Simulation summary

* Hf₅C₂N₃ in R3̄m: PBE lattice constant a 3.250 Å, lattice constant c 39.74 Å, density 13.14 g/cm³, mean distance to the nearest neighbour 2.281 Å, shortest distance between two atoms 2.268 Å
* CoAl in P6₃/mmc: PBEsol lattice constant a 2.683 Å, lattice constant c 7.689 Å, density 5.952 g/cm³, mean distance to the nearest neighbour 2.469 Å, shortest distance between two atoms 2.469 Å [expt.: CoAl (B2, Pm-3m): density 6.14 g/cm³ (from lattice parameters)]
* dhcp Al in P63/mmc, under +2% of biaxial strain in the (0001) plane: PBEsol lattice constant a 2.893 Å, lattice constant c 9.204 Å
* Sc₃In₂N₅ in Immm: LDA lattice constant a 3.195 Å, lattice constant b 4.528 Å, lattice constant c 15.88 Å, density 6.283 g/cm³, mean distance to the nearest neighbour 2.223 Å, mean distance from In to its 6 nearest neighbours 2.282 Å
* CoAl₆ in R3̄m, Sn substitutional on Al (Sn_Al) (site 1 of 3), 1 in 24: LDA lattice constant a 2.825 Å, lattice constant c 45.49 Å, mean distance from the doped site to its 3 nearest neighbours 2.525 Å, change in volume per atom 2.227 %
* GdInN2 in R-3m: PBE lattice constant a 3.483 Å, lattice constant c 16.26 Å, density 8.751 g/cm³, mean distance to the nearest neighbour 2.420 Å, shortest distance between two atoms 2.415 Å
* La₂TaNbO₈ in P2, Lu substitutional on La (Lu_La) (site 1 of 2), 1 in 4: r²SCAN lattice constant a 5.242 Å, lattice constant b 5.641 Å, lattice constant c 5.432 Å, mean distance from the doped site to its 8 nearest neighbours 2.398 Å, change in volume per atom -3.442 %
* Li₃PS₂Se₂ in P4̄2₁m: PBE lattice constant a 6.170 Å, lattice constant c 9.100 Å, density 2.625 g/cm³, mean distance to the nearest neighbour 2.292 Å, shortest distance between two atoms 2.080 Å
* GaSe, Ge substitutional on Ga (Ge_Ga) in a sheet, 1 in 18: PBE lattice constant a 3.842 Å, height between the outermost atoms 4.868 Å, mean distance from the doped site to its 4 nearest neighbours 2.569 Å, change in area per atom 0.983 %
* CdZnTe₂ in P3m1: PBE lattice constant a 4.510 Å, lattice constant c 7.457 Å, density 5.475 g/cm³, mean distance to the nearest neighbour 2.729 Å, shortest distance between two atoms 2.681 Å
* MgCdHg₃S₅ in Imm2, Ag substitutional on Hg (Ag_Hg) (site 3 of 3), 16.7% Ag: r²SCAN lattice constant a 4.127 Å, lattice constant b 4.119 Å, lattice constant c 29.27 Å, mean distance from the doped site to its 4 nearest neighbours 2.518 Å, change in volume per atom -1.201 %
* LiCaMg2 in P4/mmm: PBE lattice constant a 3.614 Å, lattice constant c 7.909 Å